First-principles data

- Cr22O72ReV (Pm, monoclinic): r2SCAN+rVV10 enthalpy of formation -1.67 eV per atom
- RbIn2Te4 (Cmce): r2SCAN+rVV10 enthalpy of formation -0.62 eV per atom
- Mg2NaZr3 (P-6m2, hexagonal): r2SCAN+rVV10 enthalpy of formation 0.09 eV per atom
- Ca2Fe6O11 (R32, rhombohedral): r2SCAN+U enthalpy of formation -2.02 eV per atom
- CsReTe3W2 (P21/m, monoclinic): r2SCAN+rVV10 enthalpy of formation -0.34 eV per atom
- C4ScTaW2 (Pmmn, orthorhombic): DFT (r2SCAN) enthalpy of formation -0.48 eV per atom
- C2Hf3In2 (P-3m1, trigonal): DFT (PBEsol) enthalpy of formation -0.72 eV per atom
- Hf2N11ScTi6 (P-1, triclinic): DFT (r2SCAN) enthalpy of formation -1.80 eV per atom
- F4NdRb (R-3m, rhombohedral): r2SCAN+U enthalpy of formation -3.94 eV per atom
- AgBa23O48TcW7 (R3, rhombohedral): r2SCANh enthalpy of formation -2.79 eV per atom
- Al2Ca2Gd4KNaO16Ti2 (Cmm2, orthorhombic): DFT (r2SCAN) enthalpy of formation -3.34 eV per atom
- Al6Cd2Te11 (P1, triclinic): r2SCAN+rVV10 enthalpy of formation -0.55 eV per atom
- B3Hf3Sn2 (P-6m2, hexagonal): DFT (r2SCAN) enthalpy of formation -0.72 eV per atom
- AlBaLa5O2Sn (P4/mmm, tetragonal): r2SCAN+rVV10 enthalpy of formation -1.56 eV per atom
- W2Ru3Os3 (P-3m1): DFT (PBEsol) enthalpy of formation -0.06 eV per atom
- Ni2Cu49Ge6 (R-3): DFT (r2SCAN) enthalpy of formation 0.00 eV per atom
- AsO5Sb (P4/n, tetragonal): r2SCAN+rVV10 enthalpy of formation -1.41 eV per atom
- HeO7Si2Y2 (C2, monoclinic): DFT (r2SCAN) enthalpy of formation -3.16 eV per atom
- cubic AlN (F-43m, cubic): hybrid DFT (HSE06) enthalpy of formation -1.49 eV per atom; vs lab value: AlN (hexagonal, P63mc): formation enthalpy = -318 kJ/mol (298.15 K)
- Ca16HgSn15O48 (R3): B3LYP enthalpy of formation -2.29 eV per atom
- Rb3HTe (Pm-3m): r2SCAN+rVV10 enthalpy of formation -0.86 eV per atom
- B5SiTa4 (Cmcm, orthorhombic): DFT (r2SCAN) enthalpy of formation -0.74 eV per atom
- KCuPtS3 (P-31m): DFT (r2SCAN) enthalpy of formation -0.70 eV per atom
- AlLiNi7O16Zn7 (R3m, rhombohedral): r2SCAN+U enthalpy of formation -1.60 eV per atom
- B8Hg4Sc2Zr3 (P-3m1, trigonal): DFT (r2SCAN) enthalpy of formation -0.76 eV per atom
- GeLi4Mg2S8Si3Te4 (P1, triclinic): DFT (r2SCAN) enthalpy of formation -0.92 eV per atom
- B2CaCo2 (Fddd, orthorhombic): DFT (r2SCAN) enthalpy of formation -0.31 eV per atom
- PdTe2 (P-3m1): r2SCAN+D4 enthalpy of formation -0.35 eV per atom; vs lab value: formation enthalpy = -75.75 kJ/mol (298.15 K, solution calorimetry)
- Ba3O14 (C2/m, monoclinic): r2SCAN+rVV10 enthalpy of formation -1.15 eV per atom
- Ba7Bi2KSbTe3 (P1, triclinic): r2SCAN+rVV10 enthalpy of formation -1.55 eV per atom
- CsDySSe (R3m, rhombohedral): r2SCAN+rVV10 enthalpy of formation -2.10 eV per atom
- La10O3Si8 (P6/mmm, hexagonal): DFT (r2SCAN) enthalpy of formation -1.49 eV per atom